{"formula": "Zn diffusion along the coincidence interface of Cu(111) with C-terminated 3C-SiC(-1-1-1)", "case": "13:9 coincidence cell, rotation angle 13.9°, SiC strained by -1.4% and -1.4%", "xc": "RPBE", "remark": "the same calculation in r2SCAN missed its lab check; an idealized interface", "segregation energy from the energetically most favorable site in bulk copper (negative if exothermic) [eV]": -0.07}
{"formula": "boundary diffusion of Ge in fcc Cu along the Σ11 (113)[1-10] symmetric tilt boundary", "xc": "r²SCAN", "remark": "this method missed its lab check", "segregation energy from the energetically most favorable site in bulk copper (negative if exothermic) [eV]": -0.14}
{"formula": "O diffusion along the coincidence interface of Cu(001) with TiN(001)", "case": "13:9 coincidence cell, rotation angle 33.7°, TiN strained by 1.5% and 1.5%", "xc": "r²SCAN", "remark": "this method missed its lab check; an idealized interface", "segregation energy from the energetically most favorable site in bulk copper (negative if exothermic) [eV]": -2.20}
{"formula": "O diffusion along the coincidence interface of Cu(111) with Al-terminated wurtzite AlN(0001)", "case": "13:9 coincidence cell, rotation angle 13.9°, AlN strained by -2.2% and -2.2%", "xc": "r²SCAN", "remark": "this method missed its lab check; an idealized interface", "segregation energy from the energetically most favorable site in bulk copper (negative if exothermic) [eV]": -2.73}